Simulation summary

Compound & Space group & Method & CIELAB lightness L* & Redness (a*) & Colour coordinate b* & Chroma in the CIE L*a*b* colour space \\
\hline
LaPtP & P6$_3$/mmc & r2SCAN & 68 & 6 & -1 & 6 \\